DFT results

At the PBEsol on r²SCAN geometries level, Au impurity in Nb2N (P-31m, trigonal) (rich limits set by the pure elements or spontaneous vacancies, ignoring other compounds) (remark: the same calculation in r2SCAN missed its lab check) shows an equilibrium activation energy for diffusion by the Nb vacancy mechanism, relative to its most stable site (Nb-rich limit) of 6.11 eV and an equilibrium activation energy for diffusion by the Nb vacancy mechanism, relative to its most stable site (N-rich limit) of 4.50 eV.